crystal & case & theory & remark & result \\
\hline
α-cristobalite SiO₂(101) with 4.9 Q³ silanols/nm² & Hf atom (in C6H15HfN2; bonded to 2 N and C, and to 2 O of the surface) of the adsorbed product of the step O-Hf(NEtMe)3* → O-Hf(NEtMe)(NMeCHMe)* + HNEtMe (earlier: Hf(NEtMe)4 binds at O-H and loses NEtMe as HNEtMe), surface coverage 0.61 nm⁻² & r2SCAN ΔSCF on r2SCAN+rVV10 geometries & not checked against measurements; the product may have lower forms; less sure for a transition metal in a compound & core-level Hf 4f7/2 binding-energy shift (relative to Hf bonded to 4 N in gaseous Hf(NEtMe)4) 0.72 eV; initial-state part of the Hf 4f7/2 shift (relative to Hf bonded to 4 N in gaseous Hf(NEtMe)4) 1.01 eV; final-state (screening) part of the Hf 4f7/2 shift (relative to Hf bonded to 4 N in gaseous Hf(NEtMe)4) -0.29 eV \\
bare alpha-Al₂O₃ (0001) & Hf atom (in Cl3Hf; bonded to 3 Cl, and to 3 O of the surface) of the adsorbed product of the step HfCl4 → HfCl3* + Cl*, surface coverage 0.73 nm⁻² & r2SCAN ΔSCF on r2SCAN+rVV10 geometries & not checked against measurements; the product may have lower forms; less sure for a transition metal in a compound & core-level Hf 4f7/2 binding-energy shift (relative to Hf bonded to 4 Cl in gaseous HfCl4) -1.85 eV; initial-state part of the Hf 4f7/2 shift (relative to Hf bonded to 4 Cl in gaseous HfCl4) -0.82 eV; final-state (screening) part of the Hf 4f7/2 shift (relative to Hf bonded to 4 Cl in gaseous HfCl4) -1.03 eV \\
hydroxylated m-HfO₂(1̄11) with terminal and bridging OH coverages of 2.3 and 2.3 nm⁻² & Hf atom (in C8H21HfN2O; bonded to 2 N and O, and to 2 O of the surface) of the adsorbed product of the step O-Hf(NEt2)3* + H2O → O-Hf(NEt2)2(OH)* + HNEt2 (earlier: Hf(NEt2)4 binds at O-H and loses NEt2 as HNEt2), surface coverage 0.76 nm⁻² & r2SCAN ΔSCF on r2SCAN+rVV10 geometries & its lab check passed, but had no case like this; the product may have lower forms; less sure for a transition metal in a compound & core-level Hf 4f7/2 binding-energy shift (relative to the substrate's own line) -0.44 eV; initial-state part of the Hf 4f7/2 shift (relative to the substrate's own line) -0.54 eV; final-state (screening) part of the Hf 4f7/2 shift (relative to the substrate's own line) 0.10 eV \\
Si(100)-(2×1) with the dangling bond of every dimer atom saturated by one Cl & Hf atom (in C11H13Hf; bonded to 11 C, and to Cl of the surface) of reacted HfCp2Me2 (split into C11H13ClHf (with Cl from the slab, with no bond to the surface) and CH3 (on Si)), surface coverage 0.85 nm⁻² & HSE06 ΔSCF on r2SCAN+rVV10 geometries & not checked against measurements; other products may be lower; less sure for a transition metal in a compound & core-level Hf 4f7/2 binding-energy shift (relative to Hf bonded to 12 C in gaseous HfCp2Me2) 0.03 eV \\
clean CoSi₂(111) surface with Si–Co–Si trilayer termination & Hf atom (in Cl3Hf; bonded to 3 Cl, and to 4 Si and 3 Co of the surface) of reacted HfCl4 (split into Cl3Hf (on Co and Si) and Cl (on Co and Si)), surface coverage 0.91 nm⁻² & PBEsol ΔSCF on r2SCAN+rVV10 geometries & not checked against measurements; other products may be lower; less sure for a transition metal in a compound & core-level Hf 4f7/2 binding-energy shift (relative to Hf bonded to 4 Cl in gaseous HfCl4, after adding the adsorbate-free surface's work function) -3.23 eV \\
4H-SiC(0001) surface whose top silicon atoms each carry one chemisorbed OH & Hf atom (bonded to 4 Br, and to 3 O of the surface) of intact adsorbed HfBr4, surface coverage 1.02 nm⁻² & r2SCAN ΔSCF on r2SCAN+rVV10 geometries & not checked against measurements; an idealized termination; less sure for a transition metal in a compound & core-level Hf 4f7/2 binding-energy shift (relative to Hf bonded to 4 Br in gaseous HfBr4) -2.09 eV; initial-state part of the Hf 4f7/2 shift (relative to Hf bonded to 4 Br in gaseous HfBr4) -0.94 eV; final-state (screening) part of the Hf 4f7/2 shift (relative to Hf bonded to 4 Br in gaseous HfBr4) -1.15 eV \\
bare wurtzite ZnO(10-10) & Hf atom (in Cl3Hf; bonded to 3 Cl, and to 2 O of the surface) of the adsorbed product of the step HfCl4 → HfCl3* + Cl*, coverage 0.75 per nm² & PBEsol ΔSCF on r2SCAN+rVV10 geometries & not checked against measurements; the product may have lower forms; less sure, as electrons probably drifted into a level that the hole pulls down; less sure for a transition metal in a compound & core-level Hf 4f7/2 binding-energy shift (relative to Hf bonded to 4 Cl in gaseous HfCl4) -1.69 eV \\
(111) face of TiN with a full O adlayer, one-third H-capped, occupying the positions of the missing next N layer & Hf atom (bonded to 4 Br, and to O of the surface) of intact adsorbed HfBr4, surface coverage 1.08 nm⁻² & r2SCAN ΔSCF on r2SCAN+rVV10 geometries & not checked against measurements; an idealized termination; less sure for a transition metal in a compound & core-level Hf 4f7/2 binding-energy shift (relative to Hf bonded to 4 Br in gaseous HfBr4, after adding the adsorbate-free surface's work function) -3.56 eV; initial-state part of the Hf 4f7/2 shift (relative to Hf bonded to 4 Br in gaseous HfBr4, after adding the adsorbate-free surface's work function) -1.62 eV; final-state (screening) part of the Hf 4f7/2 shift (relative to Hf bonded to 4 Br in gaseous HfBr4, after adding the adsorbate-free surface's work function) -1.94 eV \\